Simulation summary

[r2SCAN] tetragonal V5IrGa2 (space group #139): theoretical bandgap = 0.0 eV
[rMS-RPBEl] Co3Ni3Si4 (space group Pmm2), Au substituting for Ni (next to 2 Co, 3 Ni and 6 Si), 1 in 12 (remark: doubtful: it includes the strain energy of another functional's geometry): substitution energy E_sub = 0.9 eV
[PET-OMAD-S (machine-learned potential)] tetragonal SnSi7Ge8 (space group #111), neutral Si vacancy defect (site 2 of 4), 32 atoms per supercell, pure elements as reference: E_f = 2.5 eV
[HSE06] monoclinic FrLi2AgS2 (space group #12): mass per unit volume = 3.341 g/cm^3, average distance from each atom to its closest neighbor = 2.523 Å, cell parameter a = 10.07 Å, unit-cell edge length b = 5.900 Å, lattice parameter c = 6.837 Å, lattice parameter β (conventional cell) = 90.42 degrees